DFT results

With r²SCAN+U shifted to the HSE06 gap, we obtain for Mn4Nb2O9 [P-3c1] a n(0) of 2.17, an optical dielectric constant of 4.73, a real part of the complex refractive index at 589 nm of 2.26, a birefringence Δn at long wavelengths of 0.096, a birefringence Δn at 589 nm of 0.108 and an Abbe number Vd of 18.
With r²SCAN+rVV10 shifted to the HSE06 gap, we obtain for In2Se3TeTl2 [No. 42] a n(0) of 3.04, an optical dielectric constant of 9.23, a real part of the complex refractive index at 589 nm of 3.67, a birefringence Δn at long wavelengths of 0.122, a birefringence Δn at 589 nm of 0.122 and an E_onset (direct absorption, α = 1/μm) of 2.02 eV.
Calculations on K2Pd3PtSe6 [No. 166] with r²SCAN+rVV10 shifted to the HSE06 gap yield a n(0) of 3.07, an optical dielectric constant of 9.40, a real part of the complex refractive index at 589 nm of 4.44, a birefringence Δn at long wavelengths of 0.610, a birefringence Δn at 589 nm of 1.252 and an E_onset (direct absorption, α = 1/μm) of 1.90 eV.
Calculations on NiO4ScZn [No. 15] with r²SCAN+U shifted to the HSE06 gap yield a n(0) of 2.30, an optical dielectric constant of 5.27, a real part of the complex refractive index at 589 nm of 2.70, a birefringence Δn at long wavelengths of 0.241, a birefringence Δn at 589 nm of 0.212 and an E_onset (direct absorption, α = 1/μm) of 2.21 eV.